Computed values

According to LDA, a 2D slab of monoclinic ordered GeS0.5Se0.5 (No. 11) (1 layer thick) (remark: doubtful: it includes the strain energy of another functional's geometry) has a formation enthalpy of -0.2 eV per atom.
At the PET-OMat-S (machine-learned potential) level, orthorhombic WTaSi4 (No. 65) shows a formation enthalpy of -0.4 eV per atom.